{"compound": "CeNi4B", "space_group": "P6/mmm, no. 191", "method": "DFT (PBEsol)", "N(E) within ~0.4 eV of E_F [states/eV per atom]": 1.274}
{"compound": "Pd3Au8", "space_group": "C2/m, no. 12", "system": "point defect Va_Au (q = 0) (site 1 of 4), periodic cell with 33 atoms", "method": "DFT (r2SCAN)", "N(E) within ~0.4 eV of E_F [states/eV per atom]": 0.303}
{"compound": "ScZrSi", "space_group": "P4/nmm, no. 129", "system": "point defect Sc_Zr (q = 0), periodic cell with 24 atoms", "method": "vdW-DF3-opt1", "N(E) within ~0.4 eV of E_F [states/eV per atom]": 0.795}
{"compound": "Ir4Rh", "space_group": "C2/m, no. 12", "system": "point defect Ag_Rh, 1 of 6 replaced", "method": "DFT (r2SCAN)", "N(E) within ~0.4 eV of E_F [states/eV per atom]": 0.967}
{"compound": "FeIr3Zn2", "space_group": "Cmmm", "system": "neutral Zn-on-Fe antisite, 36-atom cell", "method": "DFT (r2SCAN)", "N(E) within ~0.4 eV of E_F [states/eV per atom]": 0.555, "spin polarisation in the vicinity of the Fermi level [%]": 16.37, "net spin magnetic moment per cell [Bohr magnetons]": 21.25, "largest local magnetic moment (spin contribution) [Bohr magnetons]": 3.372}
{"compound": "Sc2Ti2BiSb", "space_group": "I4mm, no. 107", "method": "DFT (r2SCAN)", "N(E) within ~0.4 eV of E_F [states/eV per atom]": 1.056}
{"compound": "Ba3Nb4O12", "space_group": "Im-3m", "method": "DFT (r2SCAN)", "remark": "doubtful: the k-mesh, or the interpolation on it, may be too coarse", "N(E) within ~0.4 eV of E_F [states/eV per atom]": 0.178}
{"compound": "VPt3", "space_group": "P63/mmc", "system": "Au substituting for Pt, 1 in 18", "method": "hybrid DFT (HSE06)", "remark": "doubtful: the cells may be in different spin or electronic states, so their differences needn't come from the stated change", "N(E) within ~0.4 eV of E_F [states/eV per atom]": 0.554, "spin polarisation in the vicinity of the Fermi level [%]": 29.41, "net spin magnetic moment per cell [Bohr magnetons]": 8.071, "largest local magnetic moment (spin contribution) [Bohr magnetons]": 1.746}
{"compound": "Zr2RuGa3", "space_group": "P6_3/mmc, no. 194", "method": "hybrid DFT (HSE06)", "N(E) within ~0.4 eV of E_F [states/eV per atom]": 0.524}
{"compound": "Ti4CrCN4", "space_group": "R-3m, no. 166", "method": "DFT (PBEsol)", "N(E) within ~0.4 eV of E_F [states/eV per atom]": 0.392, "spin polarisation in the vicinity of the Fermi level [%]": 0.42, "largest local magnetic moment (spin contribution) [Bohr magnetons]": 1.850}
{"compound": "Hf5Nb3CN7", "space_group": "Pm, no. 6", "system": "point defect C_i (q = 0), periodic cell with 32 atoms", "method": "vdW-DF-cx", "N(E) within ~0.4 eV of E_F [states/eV per atom]": 0.330}
{"compound": "Ni3Si", "space_group": "Pm-3m, no. 221", "system": "point defect As_Ni, 1 of 24 replaced", "method": "OFR2", "N(E) within ~0.4 eV of E_F [states/eV per atom]": 0.592}
{"compound": "Hf2BTe", "space_group": "R-3m", "system": "neutral B vacancy, 28-atom cell", "method": "hybrid DFT (HSE06)", "N(E) within ~0.4 eV of E_F [states/eV per atom]": 0.298}
{"compound": "Ca2Pd3Au", "space_group": "R-3m, no. 166", "system": "point defect C_i (q = 0), periodic cell with 24 atoms", "method": "HSEsol", "N(E) within ~0.4 eV of E_F [states/eV per atom]": 0.287}
{"compound": "ScHfPd6", "space_group": "P4/mmm, no. 123", "system": "point defect Cu_Pd (next to 8 Pd and 4 Sc), 1 of 24 replaced", "method": "vdW-DF-C09", "remark": "doubtful", "N(E) within ~0.4 eV of E_F [states/eV per atom]": 0.187}
{"compound": "Ti2Ir2Co2ZnGa", "space_group": "P-4m2", "system": "Mo substituting for Ti (site 2 of 2), 1 in 8", "method": "r2SCAN+rVV10", "N(E) within ~0.4 eV of E_F [states/eV per atom]": 0.361, "spin polarisation in the vicinity of the Fermi level [%]": 61.70, "net spin magnetic moment per cell [Bohr magnetons]": 6.397, "largest local magnetic moment (spin contribution) [Bohr magnetons]": 1.286}
{"compound": "ScCu6O8", "space_group": "Fm-3m, no. 225", "system": "point defect Va_O (q = 0), periodic cell with 30 atoms", "method": "DFT (PBEsol)", "N(E) within ~0.4 eV of E_F [states/eV per atom]": 0.462}
{"compound": "Hf6TiN7", "space_group": "R-3", "method": "DFT (LDA)", "remark": "doubtful", "N(E) within ~0.4 eV of E_F [states/eV per atom]": 0.345}
{"compound": "Pt2Te3", "space_group": "R-3m, no. 166", "method": "MS-PBEl", "N(E) within ~0.4 eV of E_F [states/eV per atom]": 0.313}
{"compound": "Y2Ni3TiGe4", "space_group": "P-4m2, no. 115", "method": "DFT (LDA)", "N(E) within ~0.4 eV of E_F [states/eV per atom]": 0.533}
{"compound": "NbVGe2Sb2", "space_group": "P4mm, no. 99", "system": "point defect Ti_Nb, 1 of 4 replaced", "method": "hybrid DFT (HSE06)", "N(E) within ~0.4 eV of E_F [states/eV per atom]": 0.237}
{"compound": "Hf4CuZn", "space_group": "P4/mcc, no. 124", "method": "DFT (r2SCAN)", "N(E) within ~0.4 eV of E_F [states/eV per atom]": 1.035}
{"compound": "NpIr2Si2", "space_group": "P4/nmm, no. 129", "system": "point defect Va_Ir (q = 0) (5-fold site), periodic cell with 40 atoms", "method": "TM", "remark": "not the ground state", "N(E) within ~0.4 eV of E_F [states/eV per atom]": 0.990, "spin polarisation in the vicinity of the Fermi level [%]": 46.80, "net spin magnetic moment per cell [Bohr magnetons]": 27.84, "largest local magnetic moment (spin contribution) [Bohr magnetons]": 3.420}
{"compound": "LaRhNiAl2", "space_group": "Cmme, no. 67", "system": "point defect Ir_Rh, 1 of 6 replaced", "method": "r2SCAN+SOC", "N(E) within ~0.4 eV of E_F [states/eV per atom]": 0.602}
{"compound": "NiAl12", "space_group": "Im-3, no. 204", "system": "point defect Al_Ni (q = 0), periodic cell with 52 atoms", "method": "DFT (PBEsol)", "N(E) within ~0.4 eV of E_F [states/eV per atom]": 0.384}
{"compound": "Ca2BiAs", "space_group": "P4/mmm, no. 123", "system": "point defect Pb_Bi, 1 of 8 replaced", "method": "optB88-vdW", "N(E) within ~0.4 eV of E_F [states/eV per atom]": 0.458}
{"compound": "ZrRuAl", "space_group": "P31m, no. 157", "system": "point defect Zr_Al (q = 0), periodic cell with 27 atoms", "method": "DFT (r2SCAN)", "N(E) within ~0.4 eV of E_F [states/eV per atom]": 0.616}
{"compound": "Ca4PdAg", "space_group": "P4/mmm", "method": "revTPSS", "N(E) within ~0.4 eV of E_F [states/eV per atom]": 0.558}
{"compound": "Mg2Ir2Si", "space_group": "P4/mbm, no. 127", "system": "point defect Va_Si (q = 0), periodic cell with 40 atoms", "method": "hybrid DFT (HSE06)", "N(E) within ~0.4 eV of E_F [states/eV per atom]": 0.236}
{"compound": "Pt3Ag5", "space_group": "R-3m, no. 166", "method": "hybrid DFT (HSE06)", "N(E) within ~0.4 eV of E_F [states/eV per atom]": 0.298}
{"compound": "HfTiTe4", "space_group": "P2/m, no. 10", "system": "point defect Y_Hf, 1 of 4 replaced", "method": "HSEsol", "N(E) within ~0.4 eV of E_F [states/eV per atom]": 0.170}
{"compound": "Sc3RhPt3", "space_group": "R-3, no. 148", "system": "point defect Au_Rh (14-fold site), 1 of 4 replaced", "method": "HSE12s", "N(E) within ~0.4 eV of E_F [states/eV per atom]": 0.393}